Simulation summary

compound  space group  system  theory  remark  result  observed
Cd5S4Se  Cm  arsenic incorporated on the sulfur sublattice (AsS) (site 1 of 4), on 1 of 12 sublattice sites  r2SCAN  doubtful: the moment doesn't fit the electron count, so bands are partly filled on this k-mesh  net spin moment of the cell 0.556 μB; largest spin moment on one atom 0.128 μB  -
Bi2InSbTe6  -  2D sheet  HSE06  doubtful  electron affinity 4.61 eV  -
Bi2Sb2Se3Te3  C2/m  -  PBEsol  without LO-TO splitting  top optical phonon 173 cm-1  -
Hf2ZrC2N  P3m1  neutral native carbon interstitial (C_i), biaxially strained by +2.4% in the (0001) plane, cell of 24 atoms  PBE  -  density of states within about 0.4 eV of the Fermi level 0.230 states/eV per atom  -
(100)-oriented Ni2GeSi surface  P21  9.1 Å thin film  LDA  -  mean distance to the nearest neighbour 2.305 Å; distance between the film's outermost nuclei 7.991 Å; shortest distance between two atoms 2.222 Å  -
tetragonal SnO  -  2D sheet, 2-layer slab  LDA  -  ionization energy 4.70 eV  SnO (P4/nmm): ionisation energy = 4.65 eV (film, p-type, measured in air, photoelectron spectroscopy in air)
Ga3SbS4  I4/mmm  -  PBEsol  -  lattice constant a 5.384 Å; lattice constant c 10.62 Å; density 4.954 g/cm³; mean distance to the nearest neighbour 2.635 Å; shortest distance between two atoms 2.591 Å  -
Mo2N  P63/mmc  -  PBE  -  density of states within about 0.4 eV of the Fermi level 0.715 states/eV per atom  -
fcc Rh  -  -  PBEsol  -  lattice constant a 3.780 Å  a = 3.803 Å (fcc, 293 K)
SnGe5  P3m1  -  r2SCAN  -  density of states within about 0.2 eV of the Fermi level 0.037 states/eV per atom  -
NiIr3  Pm-3m  -  PBE  -  energy of formation 0.10 eV/atom  -
ScBiFe2O6  R3  titanium incorporated on the scandium sublattice (TiSc), on 1 of 4 sublattice sites  vdW-DF-cx  not the ground state  density of states within about 0.4 eV of the Fermi level 0.322 states/eV per atom; spin polarisation near the Fermi level -43.36 %; net spin moment of the cell 38.99 μB; largest spin moment on one atom 3.977 μB  -